compound & space group & case & functional & average electron effective mass [m_e] \\
\hline
InGaSSe & - & freestanding sheet, +1% biaxial strain in its plane & DFT-r2SCAN & 0.21 \\
orthorhombic ZrSi2O6 & C222 & at 6 GPa & LAK & 0.57 \\